hexagonal Ta4AlC3 (P6_3/mmc)
functional: rev-vdW-DF2
formation energy from the elements: -0.6 eV atom⁻¹

1T-ZrS2
functional: r²SCAN+D4
ε(0): 30
experimental value: static permittivity 34.5 (CdI2 type, in the basal plane, 298 K, infrared reflectance)